Simulation summary

| Formula | Symmetry | System | Method | Result |
|---|---|---|---|---|
| tetragonal lanthanum cobalt nickel silicide La2Co3NiSi4 | P-4m2 | V_Co⁰ center (site 3 of 3), 30-atom cell | GGA-PBEsol | density of states within about 0.4 eV of the Fermi level 0.801 states/eV per atom; spin polarisation near the Fermi level 1.21 %; net spin moment of the cell 1.171 μB; largest spin moment on one atom 0.387 μB |
| trigonal Au-Ag-Cu-Sn compound Au4AgCu2Sn5 | P3m1 | Pt_Au center (site 2 of 4), 1 in 12 | HSE | density of states within about 0.4 eV of the Fermi level 0.316 states/eV per atom |
| SrCaScAg4Ge3 | I212121 | - | HSE | density of states within about 0.4 eV of the Fermi level 0.355 states/eV per atom |
| tetragonal Co-Mg-In compound CoMg2In2 | P4/mmm | - | WC | density of states within about 0.4 eV of the Fermi level 0.493 states/eV per atom |
| orthorhombic scandium gallium silicide Sc5Ga2Si | Fmmm | Ga_i⁰ center, 32-atom cell | r²SCAN | density of states within about 0.4 eV of the Fermi level 0.844 states/eV per atom |
| tetragonal ytterbium ruthenium silicide YbRu2Si2 | I4/mmm | - | HISS | density of states within about 0.4 eV of the Fermi level 0.292 states/eV per atom |
| monoclinic Cr-Pt-Al compound CrPt2Al4 | C2/m | - | HSE12 | density of states within about 0.4 eV of the Fermi level 0.141 states/eV per atom; largest spin moment on one atom 3.622 μB |
| hexagonal calcium carbide CaC12 | P6/mmm | - | r²SCAN | density of states within about 0.4 eV of the Fermi level 0.177 states/eV per atom |